Calculated properties

With optB88-vdW//rev-vdW-DF2, we obtain for C2H6 adsorbed on Si-terminated ZrSi2(021) (axes c < a < b) (remark: the same calculation in rev-vdW-DF2 missed its lab check on binding energies) an adsorption free energy in the harmonic approximation at 200 °C and 10 Pa of 0.68 eV, an adsorption free energy in the harmonic approximation at 300 °C and 10 Pa of 0.86 eV and an adsorption free energy in the harmonic approximation at 400 °C and 10 Pa of 1.04 eV.

Calculations on regular Ga-O bond near the a-HfO2/a-InGaZnO4 interface (1.4 Å into the amorphous InGaZnO4 from interface 2, total charge 0, reaction: among the atoms of Ga-O + H2, a step that breaks Ga-O and H-H and forms Ga-O, In-H, Zn-O and O-H) with RPBE (remark: one path at one site in one model; not checked against measurements) yield a ΔE = E_final − E_initial of -0.12 eV.